Co1 Cs2 O12 Pu3 [R-3m, no. 166] by r²SCAN => μ_0M_s 0.27 T, DOS spin polarization at E_F 98 %
LaZr4Zn5 [P4/mmm] by r²SCAN => μ_0M_s 0.010 T, DOS spin polarization at E_F 2 %
Co3 Ni1 Sc2 [R-3m, no. 166] by r²SCAN => μ_0M_s 0.45 T, DOS spin polarization at E_F -22 %
Am1 Ba2 Ca1 O6 [P2_1/c, no. 14] by r²SCAN => μ_0M_s 0.22 T
Ge4 Mn3 Ru1 Y2 [P-4m2, no. 115] by r²SCAN => μ_0M_s 0.20 T, DOS spin polarization at E_F 15 %
Na5 O6 Te1 [C2/m, no. 12] by r²SCAN => μ_0M_s 0.079 T, DOS spin polarization at E_F -99 %
Mn1 Pd7 Sb2 [I4/mmm, no. 139] by r²SCAN => μ_0M_s 0.30 T, DOS spin polarization at E_F 11 %
Co2 Te1 [Cmcm, no. 63] by r²SCAN+rVV10 => μ_0M_s 0.68 T, DOS spin polarization at E_F -25 %
F6 K3 V1 [C2/m, no. 12] by r²SCAN+U => μ_0M_s 0.14 T
Am1 B2 Fr2 O7 [C2/c, no. 15] by r²SCAN => μ_0M_s 0.16 T
Ir1 Mn1 Ni2 O8 [Cmmm, no. 65] by r²SCAN+U => μ_0M_s 0.14 T, DOS spin polarization at E_F -34 %
Cr1 In5 Y1 [P4/mmm, no. 123] by r²SCAN => μ_0M_s 0.25 T, DOS spin polarization at E_F -9 %
Ag1 Br6 Mn1 Tl2 [C2/m, no. 12] by r²SCAN+U+rVV10 => μ_0M_s 0.16 T, DOS spin polarization at E_F 100 %
Fr3Be2F8 [R-3m] by r²SCAN => μ_0M_s 0.046 T, DOS spin polarization at E_F -100 %
Cs2 O12 Pu3 Th1 [R-3, no. 148] by r²SCAN+U => μ_0M_s 0.20 T
magnesium manganite [P1, no. 1] by r²SCAN+U => μ_0M_s 0.85 T; vs expt.: MgMn2O4 (phase not stated): saturation moment per atom 0.029 μB (4.2 K, approximate)
CrIrSe4 [P21/c] by r²SCAN => μ_0M_s 0.16 T, DOS spin polarization at E_F 7 %
Cs2 O12 Pu1 U3 [R-3m, no. 166] by r²SCAN+U => μ_0M_s 0.13 T
Ir1 Ni4 V1 [C2/m, no. 12] by r²SCAN => μ_0M_s 0.13 T, DOS spin polarization at E_F -2 %
NiAs-type CrSe [P63/mmc] by r²SCAN => μ_0M_s 1.21 T, DOS spin polarization at E_F 100 %
Bi2 Cu1 Mn1 O6 [C2, no. 5] by r²SCAN+U => μ_0M_s 0.39 T
Na2Mn2Br7 [C2/m] by r²SCAN+U+rVV10 => μ_0M_s 0.30 T
Au2 Cs2 Te4 V1 [C222, no. 21] by r²SCAN+rVV10 => μ_0M_s 0.038 T, DOS spin polarization at E_F 100 %
Fe1 Ni4 [Immm, no. 71] by r²SCAN => μ_0M_s 1.26 T, DOS spin polarization at E_F -70 %; vs expt.: Ni0.8Fe0.2 (alloy, Fm-3m): saturation magnetisation 1 T (Brillouin light scattering)